{"compound": "hexagonal CdSe", "system": "substitutional Mg on the Cd site, optimal growth conditions for doping, Mg at -1.49 eV and Cd at 0 eV on a chemical-potential scale where the pure elements are 0", "method": "r2SCAN+rVV10 with HSE06 band edges", "remark": "not checked against measurements", "formation energy at the VBM for charge state 0 [eV]": 0.06, "defect formation enthalpy with the Fermi energy at midgap [eV]": 0.06}
{"compound": "FeSi-type RuSi", "space_group": "P213", "system": "Ti at an interstitial site, under the most favourable growth conditions for the dopant, Δμ_Ti = -1.73 eV relative to the elemental phase", "method": "r2SCAN with HSE06 band edges", "remark": "an unsure finite-size correction; a lower state may be missing; the defect may not keep this charge in a larger cell; not checked against measurements", "formation energy at the VBM for charge state +4 [eV]": 6.11, "formation energy at the VBM for charge state +3 [eV]": 5.96}